Computed values

- trigonal BaSn₂Te₃ (space group P-3m1, No. 164): GGA-PBEsol calculated band gap 0.6 eV
- trigonal GeInSSb (space group P3m1, No. 156), in the unit cell of InGeAsS: DFT-LDA calculated band gap 0.0 eV
- trigonal GaIO₆Pb (space group P312, No. 149), +1% biaxial strain parallel to (0001), zero out-of-plane strain: DD-r²SCANH calculated band gap 4.0 eV
- rhombohedral CaO₆Sc₂Ti (space group R3, No. 146): r²SCAN+D3(BJ)-ATM calculated band gap 3.9 eV
- trigonal Al₄AsB₂P₅ (space group P3m1, No. 156): DD-RSH-CAM calculated band gap 1.4 eV
- orthorhombic As₆GaIn₅ (space group C222, No. 21), in the unit cell of In₅GaSb₆: PBE0 (remark: doubtful: the k-mesh, or the interpolation on it, may be too coarse) calculated band gap 0.6 eV
- tetragonal bismuth oxyselenide (space group I4/mmm, No. 139): DD-RSH-CAM calculated band gap 1.1 eV
- Ta2AlC MAX phase (space group P63/mmc), +2.4% biaxial strain in the (10-10) plane: r²SCAN+SOC calculated band gap 0.0 eV [observed: unstrained Ta2AlC (211 MAX phase, P63/mmc): band gap 0 eV (a metal, no gap)]
- monoclinic ordered In₀.₂₅Ga₀.₂₅Al₀.₅Sb₀.₇₅As₀.₂₅ (space group Cm, No. 8): mBEEF calculated band gap 0.9 eV
- Sc2BiS (space group C2/m): HSE calculated band gap 0.0 eV
- orthorhombic ordered Rb₀.₅Li₀.₅I (space group Immm, No. 71): HSE calculated band gap 4.6 eV
- tetragonal ordered Hg₀.₅Zn₀.₅Se (space group P-4m2, No. 115): HSE calculated band gap 0.9 eV
- rhombohedral BaHfP₂ (space group R-3m, No. 166): OFR2 calculated band gap 0.0 eV
- orthorhombic ordered CrSn₁.₅Ge₀.₅ (space group Amm2, No. 38): HSE calculated band gap 0.8 eV
- ZnAl2SiN4 (space group I-42m): M06 calculated band gap 5.6 eV
- monoclinic GaIn₃N₆Sc₂ (space group C2/m, No. 12): HSE calculated band gap 2.5 eV